Computed values

Compound, Symmetry, System, Functional, Remark, Result, observed
AlBiO6Sr2, P4/mmm, -, r2SCAN, -, ρ 6.515 g/cm^3; nearest-neighbor distance averaged over all atoms 2.109 Å; a-axis lattice constant 4.031 Å; c 7.956 Å; average distance from the Bi site to its 6 nearest neighbors 2.031 Å, -
CdN2RbSc, P-4m2, -, r2SCAN, -, electron band mass 0.27 m_e, -
Ti3IrSi4, Pm, -, PBEsol, -, atomic volume 14 Å³/atom, -
ordered Sn0.5Si2.5C, Cm, -, RPBE, -, average DOS within approximately ±0.2 eV of the Fermi level 0.074 states/eV per atom, -
CoNiSe2, P-3m1, at 2.5 GPa, PBEsol, -, a-axis lattice constant 3.592 Å; c 5.053 Å; ρ 8.104 g/cm^3; nearest-neighbor distance averaged over all atoms 2.413 Å; average distance from the Co site to its 8 nearest neighbors 2.430 Å, -
PdS2, Pbca, -1.6% biaxial strain in the (001) plane, PBE+D3(BJ), doubtful, average DOS within approximately ±0.4 eV of the Fermi level 0.135 states/eV per atom, -
HfPd, Cmcm, -, r2SCAN, -, average DOS within approximately ±0.2 eV of the Fermi level 0.552 states/eV per atom; avg. Fermi velocity v_F 3.483 10⁵ m/s; m.p. 1519 K, -
CO8SiSn2, C2, -, PET-OMat-S (machine-learned potential), -, atomic volume 14 Å³/atom, -
WMo3O12, Pm, "+1.5% biaxial strain in the (001) plane, other dimensions held", rev-vdW-DF2, -, nearest-neighbor distance averaged over all atoms 1.782 Å; shortest W–neighbor distance in the first coordination shell 1.712 Å; largest W–ligand distance in the first coordination shell 2.132 Å, -
AgI, F-43m, -, PBE, -, ΔE_f -0.4 eV per atom, formation enthalpy -14.91 kcal/mol (zinc blende (γ))
rock-salt ZrN, Fm-3m, +2.4% biaxial strain in the (001) plane, PBEsol, without LO-TO splitting, top zone-centre optical mode 516 1/cm, -
ordered Al0.5In0.5, P-6m2, -, PBE+D3, -, average DOS within approximately ±0.2 eV of the Fermi level 0.454 states/eV per atom, -
In2GaAsSb2, P3m1, -1% uniaxial strain along [1-100], PBE, -, strain energy per atom 0.445 meV atom⁻¹; uniaxial stress σ (positive in tension) -0.530 GPa, -
FeO6RuSb2, C2/m, at 5 GPa, PBE, doubtful, largest local spin magnetic moment μ_spin 3.151 Bohr magnetons, -
GeRu, P63/mmc, started as wurtzite, PBEsol, -, total energy with respect to the P213 structure 607.3 meV atom⁻¹, -
AgAu4In, P-6m2, -, PBE, -, average DOS within approximately ±0.2 eV of the Fermi level 0.282 states/eV per atom, -
As2MgSn, R3m, +1.5% uniaxial strain along [11-20], PBE, -, strain energy per atom 1.276 meV atom⁻¹; uniaxial stress σ (positive in tension) 0.758 GPa, -
ordered Si2.5Ge0.5N4, Cc, +4.5% shear strain between [001] and [010], HSE06@PBE, -, calculated band-gap energy 5.6 eV, -
N2SiZn, P21/c, -1% biaxial strain in the (001) plane, PBE, -, electron band mass 0.32 m_e, -
ordered Hf0.4Zr0.6O2, R-3m, +3% biaxial strain in the (11-20) plane, PBE, -, electron band mass 0.89 m_e, -
C6Si5Ta, P3m1, -2.4% biaxial strain in the (11-20) plane, r2SCAN, -, a-axis lattice constant 3.072 Å; c 15.26 Å; ρ 5.148 g/cm^3; nearest-neighbor distance averaged over all atoms 1.875 Å; shortest Si–neighbor distance in the first coordination shell 1.848 Å; largest Si–ligand distance in the first coordination shell 1.892 Å, -
Pb2TiMnO6, P4/mmm, -, SevenNet-l3i5 (machine-learned potential), -, atomic volume 12 Å³/atom, -
AsB2Ga2N3, Pmm2, at 8 GPa, PBE, -, electron band mass 0.41 m_e, -
rock-salt TiN, Fm-3m, +2% uniaxial strain along [001], GFN1-xTB (tight binding), -, strain energy per atom 3.324 meV atom⁻¹; uniaxial stress σ (positive in tension) 4.960 GPa, -
LiHfZr2, Pmm2, -, PBEsol, -, atomic volume 21 Å³/atom, -
Al2C2Ca3Hf3, P-4m2, "+1% uniaxial strain along [110], other dimensions held", revTPSS, -, average DOS within approximately ±0.2 eV of the Fermi level 0.338 states/eV per atom, -
ReS2Se2Ta, P3m1, -, r2SCAN+rVV10, doubtful: it includes the strain energy of another functional's geometry, ΔE_f -0.7 eV per atom, -
NbSe4Zr, P-3m1, -, GFN1-xTB (tight binding), doubtful: it relaxed to a cell whose proportions differ from the given one's by over 8%; without LO-TO splitting, top zone-centre optical mode 241 1/cm, -
Mg2Zn3O5, Imm2, -, PBEsol, -, electron band mass 0.24 m_e, -
AlB3N3As, P3m1, -, PBE+D3(BJ), -, atomic volume 11 Å³/atom, -
ordered Ba0.5Sr0.5ZrS3, P-6m2, -, MACE-MPA-0 (machine-learned potential), without LO-TO splitting, top zone-centre optical mode 357 1/cm, -
Mo2ReS8Ti, P3m1, -, RPBE, -, largest local spin magnetic moment μ_spin 0.419 Bohr magnetons, -